Simulation summary

| compound | symmetry | case | method | remark | result |
|---|---|---|---|---|---|
| Ba₄AsSe₂I | P2/m | - | GGA-PBEsol | doubtful: the gap is so narrow that the bands may be inverted | effective mass of electrons 0.32 m_e |
| Ca2ZnGa3Al4 | P-4m2 | - | HSE | - | E_f -0.33 eV/atom |
| Pt4Pd6LiZn | I4/mmm | - | MACE-MPA-0 (machine-learned potential) | - | elastic stiffness c44 82.30 GPa; Poisson's ratio (Voigt–Reuss–Hill average) 0.340; longitudinal wave speed cL in a polycrystal 4.192 km/s; isotropic aggregate VS 2.064 km/s; elastic Debye temperature θD 280.2 K |
| CdBeZn2O4 | I-42m | - | GGA-PBEsol | - | lowest zone-centre optic mode frequency (negative when imaginary) 113.4 cm^-1 |
| Ga₄AlPN₃Sb | Cm | - | r²SCAN | - | mean atomic volume 15.4 A^3/atom |
| GeSi₁₁C₂ | R3m | -2.4% uniaxial strain along [0001] | GFN1-xTB (tight binding) | - | theoretical band gap 0.00 eV |
| Nb₃Au₂ | I4/mmm | -2.4% biaxial strain in the (001) plane | HSE | - | electronic DOS in a window of about ±0.2 eV centered on the Fermi energy 0.530 states/eV per atom; strain energy Es 18.77 meV atom⁻¹; mean in-plane stress (negative in compression) -7.122 GPa |
| Na₃TeF | Pm-3m | +3.6% uniaxial strain along [111] | DFT-LDA | without LO-TO splitting | highest Γ-point phonon frequency 251 cm^-1 |
| Ba₃MgO | Pm-3m | - | MS0 | - | electronic DOS in a window of about ±0.2 eV centered on the Fermi energy 0.885 states/eV per atom |
| K₂PbHgCl₆ | R3 | - | r²SCAN | - | E_f -1.54 eV/atom |
| BeAg₂PbS₄ | I-4 | - | GGA-PBEsol | - | incompressibility 66 GPa |
| PtIrGe₂ | Pmc2₁ | - | GGA-PBEsol | - | electrical resistivity at 300 K 20.7 uOhm cm |
| L12-ordered Ni₃Co | - | - | PBEsol+DMFT | - | largest paramagnetic-state d-shell local moment at long times 1.416 μB; maximum instantaneous local moment of a d shell 1.796 μB; quasiparticle mass renormalization 3.157 |
| SrNi₂F₆ | P-31m | - | DFT-LDA | doubtful: it includes the strain energy of another functional's geometry | E_f -2.53 eV/atom |
| Mn₂CuGe | P4/mmm | - | MACE-MPA-0 (machine-learned potential) | - | elastic stiffness c44 97.63 GPa; Poisson's ratio (Voigt–Reuss–Hill average) 0.286; longitudinal wave speed cL in a polycrystal 5.196 km/s; isotropic aggregate VS 2.846 km/s; elastic Debye temperature θD 402.3 K |
| Cd2Zn2S3Te | P3m1 | - | r²SCAN | - | mean atomic volume 24.5 A^3/atom |